First-principles data

crystal, case, theory, remark, ⁷¹Ga quadrupole coupling C_Q (eQV_zz/h) [MHz]
"InGaZnO₄ (amorphous, quench rate = 3 K/ps)", "Ga atom (bonded to 4 O; to 5 O without the defect; 2.10 Å from the defect) at an O vacancy (charge 0; the missing O was bonded to 2 Ga and 1 Zn; nearest metals Ga at 1.4 Å, Zn at 1.4 Å, Ga at 2.1 Å, Zn at 3.5 Å and Zn at 3.6 Å)", HSE06 on r2SCAN geometries, such values missed their lab check; a learned potential made the glass, -25.7